Task: estimate the rev-vdW-DF2//r²SCAN+rVV10 result for the removal of one surface atom as NH3(g) on slab of GaN(0001) passivated with NH2 on ¾ of its uppermost Ga atoms and NH3 on the remaining ¼, at an added HCl coverage of 7.6 per nm² (1.05 nm² surface cell) (remark: not checked against measurements; a rebuilt layer, which a real surface needn't reach; an upper bound; the polar slab has an unscreened field).
Answer: E_rem, lowest value among the sites found, any ligands sourced from the surface 1.02 eV

Task: estimate the harmonic transition-state theory on r²SCAN+rVV10//rev-vdW-DF2 result for the reaction Rh(MeCp)(chd)* → Rh(MeCp)* + chd* on Rh(211) precovered with 1.7 (MeCp) per nm² (1.78 nm² cell, chd: 1,3-cyclohexadiene) (remark: the same calculation in rev-vdW-DF2 missed its lab check on clean surfaces' barriers; an adsorbed state may be short-lived; the layer has a lower arrangement that the search missed; DFT didn't follow the whole path; the slab's lower magnetic state isn't used; may be too fast, as any rise to the separated fragments isn't counted).
Answer: log10 of the forward rate constant in s⁻¹ at 200 °C -1.9, log10 of the forward rate constant in s⁻¹ at 300 °C 0.7 and log10 of the forward rate constant in s⁻¹ at 400 °C 2.5

Task: estimate the r²SCAN+rVV10 result for Ni substituting for Si at the coincidence interface of C54 TiSi2(001) with two sheets of graphene (one solute atom per 0.59 nm², matched at 1:4 surface cells, rotated by 0.1°, graphene strained by -2.8% and -3.4%, with a the shortest axis and c the longest) (remark: not checked against measurements; an idealized interface, with no sites tried inside the graphene).
Answer: solute segregation energy to the energetically preferred site from a substitutional site in bulk TiSi2 (negative if bound) -2.14 eV

Task: estimate the rev-vdW-DF2 result for an ordered monolayer of the alkyne C14H26 (R-C≡CH → RCC* + ½ H2, R = dodecyl) on clean Ni(111) (molecular coverage 5.5 nm⁻², 2 per periodic cell) (remark: this kind of calculation missed its lab check; such changes were mostly too negative).
Answer: coating-induced work function change -1.53 eV

Q: What does ωB97M-V//ωB97X-D3(BJ) give for the gas-phase dissociation SePh2⁺ → SePh + Ph⁺ (remark: not checked against measurements)?
A: The 0 K dissociation energy is 3.56 eV.

Task: estimate the RPBE//r²SCAN+rVV10 result for the reaction ZnEt2 → ZnEt* + Et* (dissociative adsorption) on clean Pt(111) (1.07 nm² surface cell) (remark: not checked against measurements; its electronic state is in doubt).
Answer: ΔE_rxn from the separated reactants to the product -1.47 eV and E_rxn at the most stable site found (product vs. separated reactants) -1.56 eV

Task: estimate the HSE06 on r²SCAN geometries result for an In atom (bonded to 6 O; to 5 O without the defect; 3.55 Å from the defect) at an O vacancy with one H 2.8 Å away (charge -1; as H on metal; the missing O was bonded to 3 In; the metals nearest to the vacant site are In at 1.4 Å, Zn at 2.0 Å, Zn at 2.4 Å, In at 2.5 Å and Zn at 3.2 Å) in amorphous indium zinc oxide with an atomic In:Zn ratio of 2:1 (remark: such values missed their lab check, which had only other elements; a learned potential made the glass; the structure isn't a minimum in HSE06; it may ionize in a larger cell; metals trap two of the electrons, and in HSE06 such forms are almost never as stable as charge +1).
Answer: ¹¹⁵In NMR quadrupolar coupling parameter C_Q -113 MHz

Q: What does hybrid DFT (HSE06) give for N_O near the a-Al2O3/a-InGaZnO4 interface (0.4 Å from interface 2 in a-Al2O3, coordinated by 2 Al and 2 In) (remark: one site in one model; includes a wider rearrangement of the stack; not converged with the cell's size; this method missed its lab check)?
A: The effective correlation energy U_eff at charge state +2 is 0.59 eV.

Q: What does DFT (r2SCAN) give for a Ga atom (with a share of the trapped electrons; neighbours O at 1.89, 1.90, 1.95 and 2.10 Å; nearest metal Ga at 2.38 Å; 1.45 Å from the defect) at an O vacancy with one H 3.9 Å away (charge -1; as H on metal; the missing O was bonded to 2 Ga and 2 Zn; the metals nearest to the vacant site are Ga at 1.4 Å, Ga at 1.7 Å, Ga at 2.1 Å, Ga at 3.0 Å and Ga at 3.6 Å) in amorphous gallium zinc oxide with an atomic Ga:Zn ratio of 5:1 (remark: such values missed their lab check; a learned potential made the glass; metals trap two of the electrons; the sign means little, as η is near 1)?
A: The ⁷¹Ga quadrupolar coupling constant C_Q is -12.6 MHz and the EFG asymmetry parameter η is 0.93.

Task: estimate the optB88-vdW//rev-vdW-DF2 result for the reaction ZrCl4* + AlCl2* → AlCl3* + ZrCl3* on Al-terminated D023-ZrAl3(110) (remark: the same calculation in rev-vdW-DF2 missed its lab check; close to its periodic image, so may depend on the cell's size).
Answer: activation energy relative to the separately adsorbed reactants 0.53 eV

Task: estimate the HSE06-D3(BJ)//r²SCAN+rVV10 result for the etch step PF3(g) → F (on 1 Al) + PF2 (on 2 Al and 1 O) (PF3 breaking its P-F bond) on bare α-Al2O3(1-102) (1.22 nm² cell) (remark: not checked against measurements; the path starts from an adduct; the saddle covers only a later part of the step).
Answer: activation energy barrier with the start of the path taken as zero 0.01 eV and E(TS) − E(separated reactants) -1.89 eV

Task: estimate the hybrid DFT (HSE06) result for V_O with 2 added H near the a-HfO2/a-SiO2 interface (within non-crystalline HfO2, 2.7 Å from interface no. 1) (remark: one site in one model).
Answer: spin-only total magnetic moment of the supercell, charge state -2 0.00 μ_B

Q: What does optB86b-vdW give for a bilayer of HfSSe (S-Hf-Se from the bottom) on ZrS2 sliding from AbC AbC to AbC BcA stacking (sites lettered from the bottom, anions in capitals, strained to a common lattice) (remark: not checked against measurements)?
A: The lattice constant is 3.662 Å, the shift in the vacuum electrostatic potential step, Δ(V_above − V_below) is -22.2 mV and the switchable vertical polarization in 2D (half the absolute difference in areal dipole density between the two states) is 0.098 pC/m.

Task: estimate the r²SCAN+rVV10 result for the system of one Se atom and a single unsupported 1H-WS2 sheet without defects (remark: r2SCAN+rVV10 missed the one such barrier measured; bonds of the sheet break open; new bonds form within the sheet; the atom probably desorbs more easily than it passes).
Answer: permeation barrier across the sheet relative to the landing site 7.57 eV

Task: estimate the TASK result for a Ge vacancy near the interface of Al2O3 on Ge(001) (0.6 Å into the Ge from interface 1, the upper (001) face of Ge against Al2O3, at a site bonded to 2 Ge + 2 O) (remark: one site in one model; one charge is only metastable; includes a wider rearrangement of the stack; the carrier is trapped on other atoms nearby; its rebonding leaves an atom further out short of a bond; not converged with the cell's size; the same calculation in HSE06 missed its lab check).
Answer: defect level (0/-1) above E_V of germanium -0.21 eV and defect level (-1/-2) above E_V of germanium 0.79 eV

Q: What does binary-encounter-Bethe (BEB) theory on G0W0 levels//ωB97X-D3(BJ) give for gaseous Zn(MeCp)2 (name: bis(methylcyclopentadienyl)zinc) (remark: this method missed its lab check)?
A: The peak value of the total electron ionisation cross-section Q_ion is 32.6 Å².